Calculated properties

- MnAsTe3 (C2/m, No. 12): r2SCAN+rVV10 net spin moment 0.00 μB/atom
- BaSrTi2O6 (Fm-3m, No. 225), +1.6% [001] uniaxial strain: PET-OMat-S (machine-learned potential) volume 12.8 Å³/atom
- PdAgSn2Al2 (P-6m2): GGA-PBE theoretical density 6.689 g/cm³, average distance from each atom to its closest neighbor 2.720 Å, cell length a 4.396 Å, cell length c 7.501 Å, mean distance between the palladium site and the 11 closest atoms 3.056 Å
- Y2MnCoO6 (P-6m2, No. 187), +1% isotropic strain within the (11-20) plane: SevenNet-l3i5 (machine-learned potential) (remark: not the ground state) volume 12.9 Å³/atom
- BN (F-43m, No. 216): HSE computed energy gap 5.81 eV [experiment: band gap 6.27 eV (β, indirect)]
- MgGeNBi (P3m1, No. 156): GGA-PBE bulk modulus 37 GPa
- Ni (Fm-3m, No. 225), -0.5% isotropic strain within the (111) plane: MACE-MPA-0 (machine-learned potential) energy difference ΔE with respect to the unstrained lattice 0.772 meV per atom, mean in-plane stress σ∥ (positive = tensile) -2.287 GPa
- SnReTe4 (P-6m2, No. 187): rev-vdW-DF2 theoretical density 7.947 g/cm³, average distance from each atom to its closest neighbor 2.895 Å, cell length a 3.703 Å, cell length c 14.35 Å, mean distance between the tellurium site and the 3 closest atoms 2.895 Å